Calculated properties

[HSE06 ΔSCF on HSE06+D3(BJ) geometries] amorphous HfO2/monolayer MoS2 stack, S atom (bonded to 3 Hf at 2.48 to 3.02 Å; 0.6 Å from the defect's centre; 0.5 Å into the amorphous HfO2 from the interface) at an O vacancy (charge 0; 1.1 Å into the amorphous HfO2 from the interface) in a stack (remark: atoms' shifts narrowly missed their lab check; one small model of the interface; includes a wider rearrangement of the stack; atoms move off their sites): core-level S 2p binding-energy shift (relative to the same atom without the defect) = -2.21 eV
[CCSD(T)//ωB97X-D3(BJ)] the gas-phase dissociation WCl4(NH2) → WCl4 + NH2 (remark: not checked against measurements): bond dissociation energy at 0 K = 3.15 eV